formula; symmetry; case; method; remark; result
short-circuited TiN(111)/HfO₂(001)/TiN(111) capacitor with a polar Pca2_1 film and Ti-terminated electrodes; -; 8 cation planes thick, rock-salt TiN strained to fit the film, abrupt single-domain model, polarization counted from cubic fluorite, with 1/2 O removed and 1/2 N added for each outermost cation at its top interface, polarized away from the top interface; r2SCAN+rVV10; the same calculation in HSE06 missed its lab check; "E_C − E_F at the interface that the polarisation points away from 1.54 eV; electron injection barrier at the electrode to which the polarization points 1.28 eV; hole Schottky barrier height with polarization pointing away from the interface 3.42 eV; p-type Schottky barrier with polarisation pointing towards the interface 3.68 eV"
gaseous InC6H13O3 in the saturated vapor over solid In2(C4H7O3)2(Me)4 (C4H7O3 has SMILES COC(=O)C(C)[O-]); -; molecular crystal, space group P1, 1 formula unit per primitive cell; PBE0-D4//rev-vdW-DF2; "the same calculation in rev-vdW-DF2 missed its lab check on differences between like compounds; melting and decomposition are ignored; this method overstates metal-organics' vapor pressures, on average over tenfold; a very soft mode may overstate the entropy and pressure"; vapor mole fraction y_i at P_sat = 1 Torr 2.1e-07
reaction cyclo[C(CH₃)(SiI₃)CHCHCHCH]* → cyclo[C(CH₃)(SiI₂)CHCHCHCH]* + I* on Si-terminated ZrSi₂(021) (axes c < a < b); -; -; rev-vdW-DF2; not checked against measurements; surface reaction energy ΔE, each adsorbate in its own cell -1.49 eV
Rh; Fm3̄m; ledge along [001] on the (110)-oriented surface, stepped (210) face without reconstruction, monolayer steps, 4.0 Å terrace width, 11-coordinate Rh atom counting bonds up to 3.20 Å; PBEsol; -; "outward displacement from the bulk position normal to the vicinal surface 0.04 Å; mean bond-length relaxation (d − d_bulk)/d_bulk -0.5 %; ε_d − E_F (occupied states only) -2.95 eV"
an extra Rh atom in amorphous La2Si2O7; -; mean over cells' lowest sites; HSE06 on r2SCAN geometries; "not checked against measurements; a learned potential made the glass"; "ε(3+/2+) − E_v 1.87 eV; ε(2+/+) − E_v 2.57 eV; ε(+/0) − E_v 3.60 eV; ε(0/−) − E_v 4.05 eV"
alpha-Al₂O₃; -; F_O–Y_Al pair, charge 0, spin 1/2, about C1 symmetry, nucleus: Al with 6 O at 1.77 to 2.00 Å, 3.6 Å from the atom with the most spin; PBEsol on HSE06 geometries; this charge is never the stable one; "²⁷Al quadrupolar coupling constant -7.44 MHz; net unpaired spin inside the atomic Voronoi polyhedron 0.007 electrons"
aqueous cleavage of the Ge-Ge bond of Ge(GeH₃)₃-GeH₃ (a cluster model of germanium) by HF with H₃O⁺; -; 3 further explicit H2O molecules, [etchant] 1 M, preassociated, dissociative path; LC-ωPBE-D3(BJ)/SMD//B3LYP-D4; this method missed its lab check; "relative Gibbs energy of the pre-reactive complex (25 °C, separated reactants as zero) 27.0 kJ/mol; Gibbs energy of the first transition state relative to the separated reactants (Ge-Ge breaks and 2 H transfers, 25 °C) 174.5 kJ/mol; ΔG(intermediate) vs. separated reactants (bond broken, site left vacant, 25 °C) 129.2 kJ/mol; ΔG(TS2) vs. separated reactants (Ge–F formation, 2 H transfers, 25 °C) 131.6 kJ/mol; Gibbs free energy change from the separated reactants to the product complex at 25 °C 43.2 kJ/mol"
clean Mo(110) surface; -; "surface Mo atom (bonded to 10 Mo, and to 3 C of the adsorbate; 0.1 Å above the adsorbate-free surface's top heavy atom) beside the adsorbed product of the step CoCp2 → Co(C5H5)* + C5H5*, surface concentration Γ = 0.89 nm⁻²"; r2SCAN ΔSCF on r2SCAN+rVV10 geometries; "its lab check passed, but had no case like this; the product may have lower forms"; "E_B(Mo 3d5/2) (E_F = 0, calibrated to one experimental line) 227.78 eV; ΔE_B(Mo 3d5/2) relative to the substrate line -0.11 eV; initial-state term of ΔE_B(Mo 3d5/2) relative to the substrate line -0.01 eV; final-state term of ΔE_B(Mo 3d5/2) relative to the substrate peak -0.10 eV"
HBr-adsorbed slab of hydroxylated tetragonal SrTiO₃(001), SrO-ended, with 3.3/nm² OH bridging pairs of Sr and 3.3/nm² lattice OH; -; associative (non-dissociative) adsorption at 0.83 nm⁻²; HSE06-D3//r2SCAN+rVV10; "not checked against measurements; the real surface's reconstruction is left out; the surface is metastable, as it has a lower form; at best metastable, as a reacted form is lower in r2SCAN+rVV10"; E_slab+ads − E_slab − E_ads,free -0.44 eV
the reaction Ru(C2H5)Cp(CO)2* + O* → Ru(CH3CH)Cp(CO)2* + OH* on Ru(0001) precovered with 7.5 O per nm²; -; 1.59 nm² cell; rev-vdW-DF2; -; ZPE difference between transition state and initial state -0.16 eV
diamond-cubic Ge; Fd-3m; Au on Ge's site, at the measured lattice, charge 0, spin 1/2, about Cs symmetry; r2SCAN on HSE06 geometries; sensitive to the k-mesh; "net unpaired spin on all gold atoms combined 0.14 electrons; net unpaired spin on all germanium atoms combined 0.86 electrons"
Ta4N3; I4/mmm; Bi on N's site, vacancy-ordered rock-salt structure, the lowest of the inequivalent sites; r2SCAN; -; "net Bader charge of bismuth -1.04 e; magnetic moment on the Bi atom 0 Bohr magnetons; V_rel 24.7 Å³; minimum Bi-Ta distance 2.54 Å; minimum Bi-N distance 3.07 Å"
amorphous gallium-zinc oxide (1:5 Ga:Zn); -; "O atom (bonded to 4 Zn; 2.62 Å from the defect) at interstitial H (charge +1; as a hydroxyl; nearest metals Zn at 2.4 Å, Zn at 2.4 Å, Zn at 2.5 Å, Zn at 2.6 Å and Zn at 2.8 Å)"; HSE06 on r2SCAN geometries; "such values missed their lab check; a learned potential made the glass; includes a lasting rearrangement of the glass"; C_Q (e²qQ/h) of ¹⁷O 2.37 MHz
amorphous Ga-Zn oxide (Ga:Zn = 1:1); -; "O atom (bonded to 1 Ga and 2 Zn; to 1 Ga and 3 Zn without the defect; 3.89 Å from the defect) at interstitial H (charge +1; as a hydroxyl; nearest metals Zn at 2.4 Å, Zn at 2.4 Å, Zn at 2.4 Å, Zn at 2.7 Å and Ga at 2.7 Å)"; r2SCAN; "such values missed their lab check; a learned potential made the glass"; "C_Q (e²qQ/h) of ¹⁷O -3.95 MHz; EFG asymmetry parameter η 0.85"
HfO2; Pca21; Si on Hf's site next to Y on Hf's site, charge 0, spin 1/2, about C1 symmetry, nucleus: O with 3 Hf at 2.08 to 2.22 Å and 1 O at 2.19 Å, 2.19 Å from the atom with the most spin; DD-PBE0 on HSE06 geometries; "a lower, rearranged state exists; the electron may be partly the host's own"; "¹⁷O isotropic hyperfine coupling constant -62.2 MHz; electron–nuclear dipolar coupling constant T for ¹⁷O (A∥ = A_iso + 2T) -57.6 MHz; ¹⁷O NQCC -4.31 MHz; net unpaired spin inside the atomic Voronoi polyhedron 0.349 electrons"
gaseous Mo(N2); -; name: (dinitrogen)molybdenum; binary-encounter-Bethe (BEB) theory on G0W0 levels//ωB97X-D3(BJ); not checked against measurements; "peak total electron-impact ionisation cross-section 10.0 Å²; incident electron energy at maximum ionization cross section 66 eV"
aqueous-phase ligand exchange between [MoO(OH)₃(H₂O)] and C₃H₄O₄ yielding [MoO(C₃H₂O₄)(OH)(H₂O)₂] + H₂O; -; ligand, in any protonation state: malonate; ωB97M-V/C-PCM//B3LYP-D4 with no outer waters; not checked against measurements, and ωB97M-V/SMD's mean absolute error on binding constants is 9.3 log units; log K at 25 °C 4.5
BN; P6₃mc; mode I cleavage on (101̄0), wurtzite, cleaved across the 1.47 Å interlayer spacing, mixed B/N termination on both faces; r2SCAN; on a k-mesh that may miss the band edges; "computed band gap at a rigid opening of 1.05 Å 3.08 eV; computed band gap at a rigid opening of 1.4 Å 2.84 eV; computed band gap at a rigid opening of 1.9 Å 2.60 eV; computed band gap at a rigid opening of 2.6 Å 2.35 eV; computed band gap at a rigid opening of 3.6 Å 2.28 eV"
ligand-exchange pathway from ReCl₅ + BH₃ to ReHCl₄ + BH₂Cl in the gas phase; -; -; CCSD(T)//ωB97X-D3(BJ); "not checked against measurements; strong spin-orbit coupling is left out"; ΔH_rxn at 298 K -37.6 kJ/mol
anatase TiO2; I41/amd; vanadium (V, which isn't a vacancy) on Ti's site, charge -1, spin 1, about C2v symmetry, nucleus: O with 1 V at 1.93 Å and 2 Ti at 1.94 to 1.95 Å, 1.93 Å from the atom with the most spin; r2SCAN on HSE06 geometries; in a test radical the isotropic part was over 25% off the all-electron value; "¹⁷O isotropic hyperfine coupling constant 2.21 MHz; electron–nuclear dipolar coupling constant T for ¹⁷O (A∥ = A_iso + 2T) -2.11 MHz"
amorphous InGaZnO₄ surface carrying 6.9 × 10¹⁴ OH/cm²; -; "band of the bend of OH bonded to Ga and W (the higher in wavenumber of 2 such; one mode per cell) at the reacting site after the step O-H* + WF6 → O-WF5* + HF, 1.2 nm² surface cell"; r2SCAN+rVV10; "not checked against measurements; one small patch, and a learned potential made the glass; the product may have lower forms"; surface-normal component of the infrared intensity per cell 21 km/mol
Ni(Me-amd)2/H₂O thermal ALD of Ni on Ni(111); -; doses: 10 Pa for 2 s then 100 Pa for 10 s, with 5 s purges, Me-amd: N,N'-dimethylacetamidinate; a mean-field microkinetic model on optB88-vdW//rev-vdW-DF2 (worse than guessing on published processes); "this model missed its lab check; the model has no sink for the precursor's carbon, so any that stays limits growth; no growth of Ni, with solid C favoured; that may be false, as this functional puts deposition too far uphill"; "net areal density of Ni atoms added per cycle at 100 °C 0.00 atoms/nm²; net areal density of Ni atoms added per cycle at 200 °C 0.00 atoms/nm²"
amorphous Ga-Zn oxide (Ga:Zn = 2:1); -; "O atom (bonded to 2 Ga and 1 Zn; 3.54 Å from the defect) at interstitial H (charge +1; as a hydroxyl; nearest metals Zn at 2.3 Å, Ga at 2.4 Å, Zn at 2.5 Å, Ga at 2.7 Å and Ga at 3.2 Å)"; LAK on r2SCAN geometries; "such values missed their lab check; a learned potential made the glass; includes a lasting rearrangement of the glass"; C_Q (e²qQ/h) of ¹⁷O 5.61 MHz
Zn2SnO4 (P4122) with Ge on 12.5% of the Sn sites (1.5×10²¹ cm⁻³); -; periodic array of neutral dopants, at the undoped r2SCAN lattice; r2SCAN; not checked against measurements; "mean linear eigenstrain of the cell -0.431 %; c-axis lattice strain upon cell relaxation -0.457 %; relative linear expansion perpendicular to c expected on cell optimization -0.418 %; doping-induced linear strain coefficient β (ε = βN) -2.79 Å³; computed energy gap change attributable purely to doping-induced lattice strain 0.054 eV"